Calculated properties

- thermal ALD of Ti5Si3 on Si/Ti-terminated Ti5Si3(0001) from Ti(CH3)2Cp2, then SiH2Cl2, doses: 10 Pa for 2 s then 100 Pa for 10 s, with 5 s purges: a mean-field microkinetic model on r2SCAN+rVV10//rev-vdW-DF2 (worse than guessing on published processes) (remark: this model missed its lab check; the model has no sink for the precursor's carbon, so any that stays limits growth; some by-products' volatility is assumed; no growth of Ti5Si3; that may be false, as this functional puts deposition too far uphill) net number of Si atoms deposited per unit area per cycle at 200 °C 0.00 atoms/nm², net number of Ti atoms deposited per unit area per cycle at 200 °C 0.00 atoms/nm²